At the r2SCAN meta-GGA level, K₃Np₂TiS₆ (C2/m) shows a magnetic moment on the neptunium atom of 3.61 Bohr magnetons and a magnetic moment on the titanium atom of 0.93 Bohr magnetons.
At the r2SCAN meta-GGA level, CoNi2 (C2/c) shows a magnetic moment on the cobalt atom of 2.03 Bohr magnetons.
According to r2SCAN+U, NaCeCdCl₆ (P3̄1c) has a magnetic moment on the cerium atom of 0.99 Bohr magnetons.
At the r2SCAN meta-GGA level, NiPd₃Cu₄ (P4/mmm) shows a magnetic moment on the nickel atom of 0.63 Bohr magnetons.